Computed values

[r2SCAN+rVV10] bare (1̄11) surface of monoclinic HfO₂, ligand transfer O* + SiF4 → O-SiF3* + F*, which hands F to a top Hf atom (originally bonded to 6 O), 1.31 nm² surface cell (remark: not checked against measurements): ΔE_ads before reaction (negative if bound) = -2.07 eV, ΔE from the separated reactants to the product = -2.06 eV, reaction energy from the separated reactants to the product, at the best site found = -2.20 eV
[r2SCAN+rVV10] otherwise H-passivated diamond(001)-2×1, reaction PH3(g) → PH2* + H* (dissociative adsorption) at the two atoms of one dimer (bare C and bare C), 1.01 nm² surface cell (remark: not checked against measurements): adsorption energy of the reactant before it reacts (negative values mean binding) = -0.23 eV, ΔE_rxn from the separated reactants to the product = -3.21 eV
[ωB97M-V//r2SCAN+rVV10] Ge(111) with one Br bonded to every outermost Ge atom, etch step (*Ge)3GeBr + H2O(g) → (*Ge)3Ge(OH) + HBr(g) (H2O replacing Br), 1.25 nm² surface cell (remark: not checked against measurements): ΔE_ads before reaction (negative if bound) = -0.13 eV, overall reaction energy, separated reactants to separated products = 0.74 eV, energy of the adsorbed product state with respect to the separated reactants = 0.44 eV, reaction energy of the product desorption step = 0.29 eV
[r2SCAN+rVV10] LiF(100), ligand transfer F* + AlF(CH3)2 → CH3* + AlF2(CH3), which hands CH3 to a top Li atom (originally bonded to 5 F), 1.18 nm² surface cell (remark: not checked against measurements): ΔE_ads before reaction (negative if bound) = -1.61 eV, overall reaction energy, separated reactants to separated products = 1.62 eV
[HSE06-D3(BJ)//r2SCAN+rVV10] Si(100)-(2×1), with one H on each dimer atom, etch step (*Si)2(*SiH)Si• + SF4(g) → (*Si)2(*SiH)SiF + SF3(g) (the dangling bond taking F from SF4), 1.18 nm² cell (remark: not checked against measurements): ΔE_ads prior to reaction (< 0 when bound) = -0.47 eV
[r2SCAN+rVV10] α-cristobalite SiO₂(101) at a hydroxyl coverage of 4.9 nm⁻² (one OH per silanol Si), reaction Ga-O-H* + LaCp3 → Ga-O-La(C5H5)2* + CpH (next cycle's ligand exchange; following O-H* + GaMe3 → O-GaMe2* + CH4 and then O-GaMe2* + H2O → O-GaMe(OH)* + CH4 and then O-GaMe(OH)* + H2O → O-Ga(OH)2* + CH4; the grafted Ga is bonded to one O and one OH of the surface), 1.63 nm² supercell (remark: not checked against measurements; the reference surface relaxed to a lower form; the starting fragment isn't quite the equation's): ΔE_ads of the pre-reaction complex (negative when bound) = -1.52 eV, overall reaction energy ΔE (isolated reactants → isolated products) = -0.77 eV, pre-desorption reaction energy E_rxn (vs. separated reactants) = -1.68 eV, energy cost of releasing the product molecule from the surface into the gas phase = 0.90 eV
[r2SCAN+rVV10] β-Si₃N₄(0001) with NH₂ at 6.0 × 10¹⁴ cm⁻² and NH at 6.0 × 10¹⁴ cm⁻², reaction N-H* + InEt3 → N-InEt2* + C2H6 (first ligand exchange), 1.50 nm² supercell (remark: not checked against measurements): ΔE_ads of the pre-reaction complex (negative when bound) = -1.26 eV, overall reaction energy ΔE (isolated reactants → isolated products) = -0.97 eV, E(separated products) − E(separated reactants) at the best site found = -1.47 eV, pre-desorption reaction energy E_rxn (vs. separated reactants) = -1.28 eV, energy cost of releasing the product molecule from the surface into the gas phase = 0.31 eV
[HSE06-D3(BJ)//r2SCAN+rVV10] fluorinated (1̄11)-oriented slab of monoclinic ZrO₂ with 18.0 × 10¹⁴ fluorine atoms per cm², ligand transfer F* + SiCl4 → Cl* + SiFCl3, which hands Cl to a top Zr atom (originally bonded to 5 F and 3 O; already with 1 Cl in place of as many F), 1.33 nm² surface cell (remark: not checked against measurements; the starting surface has a lower form; the surface is metastable, as it has a lower form): ΔE_ads before reaction (negative if bound) = -0.59 eV, energy of the adsorbed product state with respect to the separated reactants = 0.01 eV, overall reaction energy for the lowest-energy surface structure found, separated reactants to separated products = -0.12 eV
[RPBE//r2SCAN+rVV10] clean InN(10-10), reaction AlCl3(g) → AlCl2* + Cl* (dissociative adsorption; AlCl2 goes to the N atom and Cl to the In atom) at two top atoms that face each other across a trough (bare In and bare N), 1.61 nm² cell (remark: not checked against measurements): adsorption energy of the reactant before it reacts (negative values mean binding) = -2.39 eV, ΔE_rxn from the separated reactants to the product = -2.55 eV
[r2SCAN+rVV10] unpassivated MgO(100) surface, etch step CF3I(g) → CF3 (on 2 Mg and 1 O) + I (on 2 Mg), with the surface's Mg-O parted (CF3I breaking its C-I bond), 1.41 nm² surface cell (remark: not checked against measurements): ΔE_ads prior to reaction (< 0 when bound) = -0.45 eV, reaction energy ΔEr (product relative to isolated reactants) = -1.66 eV
[HSE06-D3(BJ)//r2SCAN+rVV10] fluorinated wurtzite ZnO(10-10), with 11.9 F per nm², ligand transfer F* + B(OCH3)3 → OCH3* + BF(OCH3)2, which hands OCH3 to a top Zn atom (originally bonded to 4 F and 1 O), 1.34 nm² cell (remark: not checked against measurements; the surface is metastable, as it has a lower form): ΔE_ads before reaction (negative if bound) = -1.27 eV, overall reaction energy, separated reactants to separated products = -0.21 eV, energy of the adsorbed product state with respect to the separated reactants = -0.41 eV, reaction energy of the product desorption step = 0.20 eV
[rev-vdW-DF2//r2SCAN+rVV10] CuCl(110), ligand transfer Cl* + HI → I* + HCl, which hands I to a top Cu atom (originally bonded to 3 Cl), 1.60 nm² surface cell (remark: not checked against measurements; the whole slab distorted, so it may not be the real surface): ΔE_ads before reaction (negative if bound) = -0.37 eV, overall reaction energy, separated reactants to separated products = -0.43 eV, energy of the adsorbed product state with respect to the separated reactants = -0.21 eV, overall reaction energy for the lowest-energy surface structure found, separated reactants to separated products = -0.54 eV
[r2SCAN+rVV10] hydroxylated bixbyite Y₂O₃(111) with 3.1×10¹⁴ cm⁻² bridging OH groups, reaction O-H* + InMe3 → O-InMe2* + CH4 (first ligand exchange), 1.94 nm² surface cell (remark: not checked against measurements): adsorption energy of the reactant before it reacts (negative values mean binding) = -1.96 eV, reaction energy ΔE, separated reactants → separated products = -1.70 eV, pre-desorption reaction energy, from separated reactants to adsorbed products = -1.91 eV, E_des (product) = 0.21 eV
[rev-vdW-DF2//r2SCAN+rVV10] H-covered 4H-SiC(11-20), reaction SiH4(g) + H* → SiH3* + H2(g) (exchange with a surface group; the molecule's Si atom gives one of its own H atoms to the leaving group, and takes the surface's) at a surface Si atom, 1.07 nm² cell (remark: not checked against measurements): ΔE_ads of the pre-reaction complex (negative when bound) = -0.20 eV, overall reaction energy ΔE (isolated reactants → isolated products) = 0.09 eV, pre-desorption reaction energy E_rxn (vs. separated reactants) = 0.09 eV, energy cost of releasing the product molecule from the surface into the gas phase = 0.00 eV
[HSE06-D3(BJ)//r2SCAN+rVV10] bare α-Al2O3(0001), reaction SiH4 → SiH3* + H* (dissociative adsorption), 1.37 nm² supercell (remark: not checked against measurements): ΔE_ads of the pre-reaction complex (negative when bound) = -0.64 eV, reaction energy from the separated reactants to the product, at the best site found = -1.17 eV
[rev-vdW-DF2//r2SCAN+rVV10] otherwise adsorbate-free AlN(101̄0) surface, reaction GeH4(g) + NH2* → NH(GeH3)* + H2(g) (exchange with a surface group; the molecule's Ge atom gives one of its own H atoms to the leaving group, and takes the surface's) at a surface Al atom, neighbouring N atom carrying H, lateral cell area 1.23 nm² (remark: not checked against measurements; the reference surface relaxed to a lower form; the surface rearranged as it relaxed): adsorption energy of the reactant before it reacts (negative values mean binding) = -0.48 eV, reaction energy ΔE, separated reactants → separated products = 0.29 eV, pre-desorption reaction energy, from separated reactants to adsorbed products = 0.06 eV, E_des (product) = 0.23 eV
[HSE06-D3(BJ)//r2SCAN+rVV10] clean In₂O₃(111) surface of the bixbyite phase, ligand transfer O* + TaF5 → O-TaF4* + F*, which hands F to a top In atom (originally bonded to 5 O), 1.78 nm² surface cell (remark: not checked against measurements): ΔE_ads before reaction (negative if bound) = -2.85 eV
[r2SCAN+rVV10] uncovered TiN(100) surface, reaction H2O → OH* + H* (dissociative adsorption), 1.16 nm² surface cell (remark: not checked against measurements; its electronic state is in doubt): adsorption energy of the reactant before it reacts (negative values mean binding) = -0.72 eV, ΔE_rxn from the separated reactants to the product = -0.58 eV
[HSE06-D3(BJ)//r2SCAN+rVV10] β-phase Ga₂O₃(010) surface after hydroxylation, with areal densities of 5.8 nm⁻² for terminal OH and 5.8 nm⁻² for bridging OH, reaction O-InCl2* + H2O → O-InCl(OH)* + HCl (co-reactant's ligand exchange; following O-H* + InCl3 → O-InCl2* + HCl; the grafted In is bonded to one O and two OH of the surface), 1.37 nm² surface cell (remark: not checked against measurements): adsorption energy of the reactant before it reacts (negative values mean binding) = -0.78 eV, reaction energy ΔE, separated reactants → separated products = 0.52 eV, pre-desorption reaction energy, from separated reactants to adsorbed products = 0.17 eV, E_des (product) = 0.35 eV
[HSE06-D3(BJ)//r2SCAN+rVV10] AlSb(110) clean surface, reaction CCl4(g) → CCl3* + Cl* (dissociative adsorption; CCl3 goes to the Sb atom and Cl to the Al atom) at two bonded surface atoms (bare Al and bare Sb), 1.61 nm² surface cell (remark: not checked against measurements): adsorption energy of the reactant before it reacts (negative values mean binding) = -0.59 eV, ΔE_rxn from the separated reactants to the product = -2.76 eV
[r2SCAN+rVV10] clean (111) surface of Ag, reaction NH3 → NH2* + H* (dissociative adsorption), 1.15 nm² surface cell (remark: not checked against measurements): adsorption energy of the reactant before it reacts (negative values mean binding) = -0.58 eV, ΔE_rxn from the separated reactants to the product = 0.78 eV, reaction energy at the most stable site found, from separated reactants to product = 0.66 eV
[RPBE//r2SCAN+rVV10] InGaZnO₄ (amorphous, OH coverage 6.9 nm⁻²), reaction O-H* + HfCp(NMe2)3 → O-Hf(C5H5)(NMe2)2* + HNMe2 (first ligand exchange), 1.16 nm² supercell (remark: not checked against measurements; one patch of a glass that a learned potential made): ΔE_ads of the pre-reaction complex (negative when bound) = 0.30 eV, overall reaction energy ΔE (isolated reactants → isolated products) = -0.51 eV, E(separated products) − E(separated reactants) at the best site found = -0.75 eV, pre-desorption reaction energy E_rxn (vs. separated reactants) = 0.29 eV, energy cost of releasing the product molecule from the surface into the gas phase = -0.79 eV
[HSE06-D3(BJ)//r2SCAN+rVV10] GaN(101̄0) clean surface, reaction N2H4(g) → NH2* + NH2* (dissociative adsorption; NH2 goes to the Ga atom and NH2 to the N atom) at two top atoms that face each other across a trough (bare Ga and bare N), 1.32 nm² surface cell (remark: not checked against measurements): adsorption energy of the reactant before it reacts (negative values mean binding) = -2.11 eV, ΔE_rxn from the separated reactants to the product = -1.59 eV